Computed values

Calculations on TiCo2Bi in Fm-3m with r²SCAN yield a N(E) within ~0.2 eV of EF of 1.311 states/eV per atom and a mean Fermi velocity ⟨vF⟩ of 1.661 10⁵ m/s.
With DFT-LDA, we obtain for InScMn2O6 in P-3m1, No. 164 (-3.6% biaxial strain in the (0001) plane, other dimensions held) a N(E) within ~0.2 eV of EF of 0.127 states/eV per atom, a spin polarization near the Fermi level of -30.70 % and a maximum local spin moment of 3.458 Bohr magnetons.
With GGA-PBE, we obtain for Ti2NBr in Pmm2, No. 25 a N(E) within ~0.2 eV of EF of 0.588 states/eV per atom and a mean Fermi velocity ⟨vF⟩ of 2.209 10⁵ m/s.
With PBE+D3(BJ), we obtain for NaAlSi in P4/nmm, No. 129 (+1% biaxial strain in the (110) plane) a N(E) within ~0.2 eV of EF of 0.140 states/eV per atom, a strain energy of 0.984 meV atom⁻¹ and a half-trace of the in-plane stress tensor (compression negative) of 0.764 GPa.